Within MS2, a W_Ta center in Pb2AlTaO6 (P4/mmm) (1 of 4 replaced) (remark: doubtful: it includes the strain energy of another functional's geometry) is found to have a substitution energy of 3.3 eV. Within GGA-PBEsol, Si substituting for Al (4-fold site) in ScAl3C3 (P63/mmc) (1 in 18) is found to have a substitution energy of 0.2 eV. Within GGA-PBEsol, a Hg_In center (next to 3 As and 1 P) in ordered In0.5Ga0.5P0.5As0.5 (P3m1) (1 of 8 replaced) is found to have a substitution energy of 0.9 eV. Within SevenNet-l3i5 (machine-learned potential), Hf substituting for Ti in TiO2 (P3121) (1 in 9) is found to have a substitution energy of -0.8 eV. In substituting for Ge in GeSb2Se2Te2 (R3m) (1 in 4) was studied in PET-OMAD-S (machine-learned potential) (remark: doubtful: it includes the strain energy of another functional's geometry), where its substitution energy equals -0.5 eV. Within r²SCAN, a Sn_In center in Zr2InC MAX phase (1 of 8 replaced) is found to have a substitution energy of -0.4 eV. Within PBE+D3(BJ), S substituting for P in Al2PAs (R3m) (1 in 7) (remark: doubtful: it includes the strain energy of another functional's geometry) is found to have a substitution energy of 0.3 eV. Within GGA-PBEsol, a Ni_Fe center (4-fold site) in Fe3O4 (I41/amd) (1 of 12 replaced) (remark: not the ground state) is found to have a substitution energy of 0.4 eV. Within LDA, S substituting for Se (next to 2 Sc and 2 Zr) in Sc2ZrAs2Se2 (Pmmm) (1 in 8) is found to have a substitution energy of -0.5 eV. A C_N center in ordered Sc0.5In0.5N (R-3m) (1 of 14 replaced) was studied in SevenNet-l3i5 (machine-learned potential), where its substitution energy equals 2.0 eV. An Al_Ge center (next to 1 Ge and 3 Si) in ordered Ge1.5Si1.5C (P3m1) (1 of 12 replaced) was studied in SevenNet-l3i5 (machine-learned potential), where its substitution energy equals 0.2 eV. Within GGA-PBEsol, a W_Nb center (site 1 of 2) in ordered Ta0.5Nb0.5N (P-6m2) (1 of 12 replaced) is found to have a substitution energy of 1.6 eV. Within GGA-PBEsol, a Hf_Sc center in ScCuSi (P31m) (1 of 9 replaced) is found to have a substitution energy of 0.3 eV. A La_Ba center (12-fold site) in Ba3SrNb2O9 (P-3m1) (1 of 6 replaced) was studied in WC (remark: doubtful: it includes the strain energy of another functional's geometry), where its substitution energy equals 0.4 eV. Sb substituting for Si (next to 1 Co and 3 Ni) in CoNi3Si8 (Pmmm) (1 in 16) was studied in PET-OMAD-S (machine-learned potential), where its substitution energy equals 2.0 eV. Within AM05, a Sb_Si center in ordered Ge0.875Si0.125 (Pmn21) (1 of 4 replaced) (remark: doubtful: it includes the strain energy of another functional's geometry) is found to have a substitution energy of 0.5 eV.